Calculated properties

r2SCAN+rVV10 with HSE06 band edges predicts that N on S's site in 1T-PtS2 (space group P-3m1) has a transition level above valence band (0/-1) of 0.81 eV and a transition level below conduction band (0/-1) of 0.41 eV.
DFT-r2SCAN predicts that tetragonal C1 Si3 (space group P-4m2) has a volume of 15 Å³ per atom.
DFT-r2SCAN predicts that a complex of yttrium incorporated on the aluminum sublattice and an aluminum vacancy in Al1 N1 (remark: Y_Al–v_Al can rearrange into a lower defect) has a transition level above valence band (0/-1) of 1.17 eV, a transition level above valence band (-1/-2) of 1.79 eV and a transition level above valence band (-2/-3) of 2.40 eV.
DFT-HSE06 gives a complex of nitrogen incorporated on the oxygen sublattice and a hydrogen interstitial defect in bixbyite Sc2O3 (remark: N_O–H_i(+5) may not be converged) a transition level above valence band (+5/+3) of 1.09 eV and a transition level below conduction band (+5/+3) of 4.61 eV.
r2SCAN+rVV10 gives the (110) surface plane of orthorhombic Nb4 Si1 Te4 (space group Pbam) (terminated by Te over Te, Te, Te, Te and 2 Nb) a surface energy of 0.2 J/m².
r2SCAN with HSE06 band edges gives magnesium incorporated on the indium sublattice in rhombohedral Ga1 In1 O3 (space group R-3) (at the chemical potential limit most favorable to the defect) a formation energy with Fermi level in mid gap of 1.26 eV.
r2SCAN+rVV10 with HSE06 band edges predicts that vanadium incorporated on the copper sublattice in P-Cu2MoS4 (remark: further charges may be stable) has a transition level above valence band (+1/0) of 0.48 eV, a transition level below conduction band (+1/0) of 1.34 eV, a transition level above valence band (0/-1) of 1.81 eV and a transition level below conduction band (0/-1) of 0.02 eV.
r2SCAN with HSE06 band edges gives magnesium incorporated on the lithium sublattice in monoclinic Li1 Mo1 O4 Rb1 (space group Cc) (remark: further charges may be stable) a zero phonon line (hole capture at charge 0) of 5.22 eV, a relaxation energy (hole capture at charge 0) of 0.47 eV, a mean phonon energy (hole capture at charge 0) of 97 meV, a lower bound on the Huang Rhys factor (hole capture at charge 0) of 4.8, a classical barrier to nonradiative capture (hole capture at charge 0) of 12.03 eV and an emission peak if radiative (hole capture at charge 0) of 4.75 eV.
DFT-HSE06 gives As vacancy in Ga2Al2As2O9 (space group Pbam) a transition level above valence band (-2/-3) of 1.64 eV and a transition level below conduction band (-2/-3) of 3.36 eV.
DFT-HSE06 gives a complex of nitrogen incorporated on the oxygen sublattice and yttrium incorporated on the hafnium sublattice in monoclinic HfO2 (space group P2_1/c) a binding energy (positive if they attract) (N_O(+4) + Y_Hf(-1) → N_O–Y_Hf(+3)) of 1.22 eV and a binding energy (positive if they attract) (N_O(-1) + Y_Hf(-1) → N_O–Y_Hf(-2)) of -0.42 eV.
r2SCAN with HSE06 band edges gives a copper self-interstitial in tetragonal Ag1 Cu2 P1 Se4 (space group I-42m) (remark: further charges may be stable) a zero phonon line (hole capture at charge -1) of 1.02 eV, a relaxation energy (hole capture at charge -1) of 0.21 eV, a mean phonon energy (hole capture at charge -1) of 18 meV, a lower bound on the Huang Rhys factor (hole capture at charge -1) of 12.1, a classical barrier to nonradiative capture (hole capture at charge -1) of 0.77 eV and an emission peak if radiative (hole capture at charge -1) of 0.81 eV.
r2SCAN with HSE06 band edges gives zirconium incorporated on the scandium sublattice in orthorhombic Ba1 Cu1 S3 Sc1 (space group Cmcm) (at the chemical potential limit most favorable to the defect) (remark: further charges may be stable) a formation energy with Fermi level at valence band top (charge +1) of -1.07 eV and a formation energy with Fermi level at valence band top (charge -1) of 2.77 eV.
r2SCAN+rVV10 predicts that the (11-20) surface plane of rhombohedral Cd1 In4 Sb4 Se1 (space group R3m) (terminated by Cd1 In4 Sb4 Se1 over Cd1 In4 Sb4 Se1) has a tensile surface stress averaged over directions of 0.4 N/m.
r2SCAN+rVV10 with HSE06 band edges predicts that interstitial In in In2Se3 (space group Cc) has a unpaired electrons (charge +3) of 0.00, a unpaired electrons (charge +2) of 1 and a unpaired electrons (charge +1) of 0.00.
DFT-r2SCAN predicts that tetragonal As1 Ba1 F1 Zn1 (space group P4/nmm) has a volume of 21 Å³ per atom.
r2SCAN+rVV10 predicts that rhombohedral Fe1 Ir1 Sr2 (space group R3m) has a volume of 31 Å³ per atom.